Simulation summary

## cubic Laves phase LuAl<sub>2</sub> in Fd-3m
PET-MAD-S 1.6 (machine-learned potential) results
enthalpy of formation: -0.51 eV/atom

## gold scandium oxide (AuScO<sub>2</sub>) in P6<sub>3</sub>/mmc
PBEsol results
enthalpy of formation: -2.28 eV/atom

## potassium lithium bismuth oxide (KLiBi<sub>2</sub>O<sub>6</sub>) in R3
r²SCAN results
remark: doubtful: it includes the strain energy of another functional's geometry
enthalpy of formation: -1.24 eV/atom

## La<sub>6</sub>Co<sub>12</sub>PdZn<sub>4</sub> intermetallic in Im-3m
PBE results
enthalpy of formation: -0.08 eV/atom